{"compound": "α-cristobalite SiO2(101) with 2.4 OSiMe3 and 2.4 OH per nm²", "system": "C atom (in a molecule with no bond to the surface; bonded to 3 H and O; one of 3 alike) of intact adsorbed SiPh(OMe)3, coverage 0.61 per nm²", "method": "HSE06 ΔSCF on r2SCAN+rVV10 geometries", "remark": "not checked against measurements; one of several forms of this termination", "C 1s core-level shift vs. C bonded to 3 H and O in gas-phase SiPh(OMe)3 [eV]": -0.75}